Simulation summary

## ordered Sr$_{0.375}$Ca$_{0.625}$ (11-20) surface in No. 166, film 4.0 angstroms in thickness
optB88-vdW results
remark: doubtful
N(E) within ~0.2 eV of E$_{F}$: 1.471 states/eV per atom

## IrNi$_{2}$Zn$_{3}$Zr$_{3}$ (10-10) surface in No. 189, film 18.3 angstroms in thickness
DFT-LDA results
N(E) within ~0.2 eV of E$_{F}$: 0.807 states/eV per atom

## V$_{9}$W (010) surface in No. 11, film 6.3 angstroms in thickness
HSE results
N(E) within ~0.2 eV of E$_{F}$: 0.950 states/eV per atom

## Al$_{2}$NiY (100) surface in No. 65, film 8.3 angstroms in thickness
HSE results
N(E) within ~0.2 eV of E$_{F}$: 0.565 states/eV per atom